Calculated properties

With HSE06 hybrid DFT, we obtain for SrLaAu2P2 (P-3m1) an electronic density of states near the Fermi level (within about 0.2 eV) of 0.300 states/eV per atom.